| Compound | Space group | Method | Niobium 4d occupation number per atom | Centroid of the occupied Nb 4d PDOS (EF = 0) [eV] | Iron 3d occupation number per atom | Centroid of the occupied Fe 3d PDOS (EF = 0) [eV] | Aluminum 3p occupation number per atom | Centroid of the occupied Al 3p PDOS (EF = 0) [eV] |
|---|---|---|---|---|---|---|---|---|
| NbFeAl | Imma | r²SCAN | 4.3 | -1.87 | 6.7 | -2.51 | 2.4 | -3.24 |